Compound	Case	Theory	Zero-point correction to the activation barrier (from the adsorbed state) [eV]	Zero-point correction to the transition-state energy (relative to the separated reactants) [eV]	Zero-point correction to the adsorption energy before reaction [eV]	Zero-point correction to the reaction energy (from the separated reactants to the separated products) [eV]
α-cristobalite SiO2(101) surface with 4.9 single silanol groups/nm²	reaction O-SiH2(NHtBu)* + H2O2 → O-SiH(NHtBu)(OH)* + H2O (oxidant's insertion; following O-H* + SiH2(NHtBu)2 → O-SiH2(NHtBu)* + tBuNH2; the grafted Si is bonded to one O of the surface), calculated in a cell of 1.63 square nanometers	r2SCAN+rVV10	-0.08	-0.02	0.06	0.01